Simulation summary

At the r2SCAN+rVV10 level, a 3-atom Ru cluster adsorbed on Si(111) whose top Si atoms each carry one CH3 (lowest-energy isomer identified, without surface reaction) (remark: this method missed its lab check; may include a change of the surface itself; an atom lies within the surface; includes the cost of raising sunken adatoms to the surface; a much lower form may have been missed; rests on an intact structure that is metastable against reacting with the surface) shows an energy to detach one atom as an isolated adatom of -0.70 eV.

At the r2SCAN+rVV10 level, a cluster of 6 Co atoms on the clean β-Si3N4(0001) surface (lowest-energy isomer identified, without surface reaction) (remark: this method missed its lab check; an atom lies within the surface; the surface is metastable, as it has a lower form) shows an energy to detach one atom as an isolated adatom of -0.10 eV.

According to rev-vdW-DF2, the clean GaN(10-10) surface with an adsorbed W_6 cluster (lowest-energy isomer identified, without surface reaction) (remark: the same calculation in r2SCAN+rVV10 missed its lab check; a larger cell may hold a lower, longer shape; rests on an intact structure that is metastable against reacting with the surface) has an energy to detach one atom as an isolated adatom of 2.27 eV and an energy to split into adsorbed clusters of 4 and 2 atoms of 3.14 eV.

At the r2SCAN+rVV10 level, a 4-atom W cluster on the bare α-MoO3(010) surface (lowest-energy isomer identified, without surface reaction) (remark: this method missed its lab check; an atom lies within the surface; may include a change of the surface itself; a larger cell may hold a lower, longer shape; rests on an intact structure that is metastable against reacting with the surface) shows an energy to detach one atom as an isolated adatom of -0.02 eV.

According to rev-vdW-DF2, Co_6 supported on α-cristobalite SiO2(101) with Si-CH3 groups at a coverage of 4.9 nm⁻² (lowest-energy isomer identified, without surface reaction) (remark: the same calculation in r2SCAN+rVV10 missed its lab check; may include a change of the surface itself; rests on an intact structure that is metastable against reacting with the surface) has an energy to detach one atom as an isolated adatom of 3.98 eV.

At the RPBE level, the clean TiN(100) surface with an adsorbed Ag_5 cluster (lowest-energy isomer identified, without surface reaction) (remark: the same calculation in r2SCAN+rVV10 missed its lab check; a larger cell may hold a lower, longer shape; the program warned about an electronic state) shows an energy to detach one atom as an isolated adatom of 0.55 eV.

At the PBEsol level, a 5-atom Ru cluster on θ-TaN(0001) terminated by one monolayer of NH in the next N positions (lowest-energy isomer identified, without surface reaction) (remark: the same calculation in r2SCAN+rVV10 missed its lab check; rests on an intact structure that is metastable against reacting with the surface; an idealized termination) shows an energy to detach one atom as an isolated adatom of 2.61 eV and an energy to split into adsorbed clusters of 3 and 2 atoms of 3.46 eV.

According to RPBE, Pd6 cluster on Cu(100) (lowest-energy isomer identified, without surface reaction) (remark: the same calculation in r2SCAN+rVV10 missed its lab check; a larger cell may hold a lower, longer shape; rests on an intact structure that is metastable against reacting with the surface) has an energy to detach one atom as an isolated adatom of 0.35 eV.

According to r2SCAN+rVV10, Mo_5 cluster on monolayer MoSe2 (lowest-energy isomer identified, without surface reaction) (remark: this method missed its lab check; rests on an intact structure that is metastable against reacting with the surface) has an energy to detach one atom as an isolated adatom of 3.19 eV and an energy to split into adsorbed clusters of 3 and 2 atoms of 4.15 eV.

At the r2SCAN+rVV10 level, a 3-atom Cu cluster on Ru(0001), with a full layer of H in fcc hollows (lowest-energy isomer identified, without surface reaction) (remark: this method missed its lab check; rests on an intact structure that is metastable against reacting with the surface) shows an energy to detach one atom as an isolated adatom of 0.95 eV.

According to rev-vdW-DF2, Al_4 cluster on monolayer WS2 (lowest-energy isomer identified, without surface reaction) (remark: the same calculation in r2SCAN+rVV10 missed its lab check; the program warned about an electronic state) has an energy to detach one atom as an isolated adatom of 1.65 eV.

According to PBEsol, a 6-atom Al cluster on hydroxylated α-Al2O3(0001), with 15.3 bridging OH per nm² (lowest form found, unreacted with the surface) (remark: the same calculation in r2SCAN+rVV10 missed its lab check; may include a change of the surface itself; rests on an intact structure that is metastable against reacting with the surface) has an energy to detach one atom as an isolated adatom of 1.97 eV.

At the rev-vdW-DF2 level, a supported Ta_5 cluster on 1L HfS2 (1T polytype) (lowest-energy isomer identified, without surface reaction) (remark: the same calculation in r2SCAN+rVV10 missed its lab check; rests on an intact structure that is metastable against reacting with the surface) shows an energy to detach one atom as an isolated adatom of 1.46 eV.

At the r2SCAN+rVV10 level, the Al_n cluster (n = 6) on a 4H-SiC(0001) slab with all top Si atoms singly H-terminated (lowest-energy isomer identified, without surface reaction) (remark: this method missed its lab check; a larger cell may hold a lower, longer shape; rests on an intact structure that is metastable against reacting with the surface) shows an energy to detach one atom as an isolated adatom of 2.95 eV.

According to RPBE, In5 cluster on Al(111) (lowest-energy isomer identified, without surface reaction) (remark: the same calculation in r2SCAN+rVV10 missed its lab check; a larger cell may hold a lower, longer shape) has an energy to detach one atom as an isolated adatom of 0.15 eV.

At the r2SCAN+rVV10 level, a 5-atom Al cluster on Pt(111) (lowest form found, unreacted with the surface) (remark: this method missed its lab check; a larger cell may hold a lower, longer shape; rests on an intact structure that is metastable against reacting with the surface; the program warned about an electronic state) shows an energy to detach one atom as an isolated adatom of -0.23 eV.

According to PBEsol, a 6-atom Cu cluster on Ti(0001) (lowest form found, unreacted with the surface) (remark: the same calculation in r2SCAN+rVV10 missed its lab check; a larger cell may hold a lower, longer shape; the program warned about an electronic state; the slab's magnetism may be an artefact) has an energy to detach one atom as an isolated adatom of 0.28 eV.

At the rev-vdW-DF2 level, Ag_3 supported on non-terminated Ge(100) with a p(2×2) buckled-dimer structure (lowest-energy isomer identified, without surface reaction) (remark: the same calculation in r2SCAN+rVV10 missed its lab check; may include a change of the surface itself; an atom lies within the surface) shows an energy to detach one atom as an isolated adatom of 0.55 eV.

According to r2SCAN+rVV10, Ir6 cluster on freestanding monolayer MoS2 with one in 16 top S atoms missing (lowest-energy isomer identified, without surface reaction) (remark: this method missed its lab check; each separated part has a vacancy of its own; rests on an intact structure that is metastable against reacting with the surface) has an energy to detach one atom as an isolated adatom of -0.52 eV.

According to rev-vdW-DF2, the clean GaAs(110) surface with an adsorbed Al_4 cluster (lowest-energy isomer identified, without surface reaction) (remark: the same calculation in r2SCAN+rVV10 missed its lab check; may include a change of the surface itself; an atom lies within the surface; the flat form isn't level) has an energy to detach one atom as an isolated adatom of 1.02 eV.

At the rev-vdW-DF2 level, Co_3 cluster on monolayer WSe2 (lowest-energy isomer identified, without surface reaction) (remark: the same calculation in r2SCAN+rVV10 missed its lab check; an atom lies within the surface; rests on an intact structure that is metastable against reacting with the surface) shows an energy to detach one atom as an isolated adatom of 0.56 eV.

According to RPBE, Pt6 cluster on Ag(111) (lowest-energy isomer identified, without surface reaction) (remark: the same calculation in r2SCAN+rVV10 missed its lab check; a larger cell may hold a lower, longer shape; rests on an intact structure that is metastable against reacting with the surface; the program warned about an electronic state) has an energy to detach one atom as an isolated adatom of 1.45 eV.

According to PBEsol, a supported Cu_4 cluster on 1L SnS2 (1T polytype) (lowest-energy isomer identified, without surface reaction) (remark: the same calculation in r2SCAN+rVV10 missed its lab check; a much lower form may have been missed; rests on an intact structure that is metastable against reacting with the surface) has an energy to detach one atom as an isolated adatom of -0.05 eV.

According to RPBE, Mo5 cluster on Ir(111) (lowest-energy isomer identified, without surface reaction) (remark: the same calculation in r2SCAN+rVV10 missed its lab check; rests on an intact structure that is metastable against reacting with the surface) has an energy to detach one atom as an isolated adatom of 0.54 eV.